DFT results

Crystal  Space group  Case  Method  Surface energy per unit area [J m⁻²]
Ta₂TiO₆ (0 0 1) surface  No. 136  17.8 Å thin film  r2SCAN meta-GGA  1.57